Task: estimate the r2SCAN molecular dynamics result for a recoiling Ga atom in ordered In0.5Ga0.5As (CuAu ordered zinc-blende supercell of 144 atoms at 0 K, atom with 4 As bonds kicked with 13.1 eV along [0.79 -1 -0.08], 30° off the nearest bond direction, passing within 0.6 Å of the Ga atom 4.1 Å ahead, single trajectory).
Answer: time at which the potential energy reaches its maximum 166.4 fs, PKA displacement at the potential energy maximum 3.72 angstrom, minimum As–As distance reached in the cell 2.81 angstrom, minimum As–Ga distance reached in the cell 1.82 angstrom, minimum As–In distance reached in the cell 2.32 angstrom and minimum Ga–Ga distance reached in the cell 2.48 angstrom

Q: What does r2SCAN molecular dynamics give for a recoiling Sb atom in antimony(III) telluride (Sb2Te3) (tetradymite structure, recoiling atom with 6 Te bonds, 140-atom supercell, 0 K, at the r2SCAN+rVV10 lattice, about 3° off the direction of one bond, heading into that neighbour, 3° from the nearest bond, 54° from the c axis, trajectory line 0.1 Å from the Te atom 3.0 Å ahead, single trajectory, PKA energy 14.3 eV)?
A: The time at which the potential energy reaches its maximum is 255.3 fs, the PKA displacement at the potential energy maximum is 0.14 angstrom, the minimum Sb–Sb distance reached in the cell is 3.20 angstrom, the minimum Sb–Te distance reached in the cell is 2.00 angstrom and the minimum Te–Te distance reached in the cell is 2.13 angstrom.